Simulation summary

* Si (elemental silicon), Si interstitial adjacent to a Sn substitutional, charge +1, spin 1/2, about Cs symmetry, nucleus: Si with 3 Si at 2.33 to 2.34 Å and 1 Sn at 2.53 Å, 4.7 Å from the atom with the most spin: r2SCAN on HSE06 geometries (remark: this charge is never the stable one; the isotropic part lacks core polarization) isotropic ²⁹Si hyperfine coupling a -34.9 MHz, axial ²⁹Si hyperfine coupling b (A∥ = a + 2b) -1.83 MHz